transition-state theory on rev-vdW-DF2//r2SCAN+rVV10 (no better than guessing on published processes) run on bare WC(0001), ending in W versus methylated amorphous SiO2 (a model of SiOCH), with 2.8 Si-CH3 and 1.4 OH per nm², initial uptake of bis(ethylcyclopentadienyl)ruthenium after the inhibitor aniline (100 Pa; a full layer wherever it stays), precursor at 10 Pa (remark: this method missed its lab check on sticking probabilities; first steps on ideal surfaces, not a film's selectivity; one patch of a glass that a learned potential made; the slab may have a lower form; this approach missed its lab check on selectivity; uptake on SiOCH is rough; uptake on WC(0001) may be too high) finished: log₁₀ of the uptake selectivity ratio, WC(0001) over SiOCH, at 250 °C = 8.2, log₁₀ of the uptake selectivity ratio, WC(0001) over SiOCH, at 350 °C = 6.2
PBEsol ΔSCF on r2SCAN geometries run on wurtzite zinc oxide, substitutional indium impurity at the zinc site (In_Zn), charge +1, atom: O with 3 Zn at 2.00 to 2.02 Å and 1 In at 2.06 Å, 2.1 Å from the defect (remark: such values missed their lab check) finished: O 1s binding energy shift with respect to the pristine bulk = 0.72 eV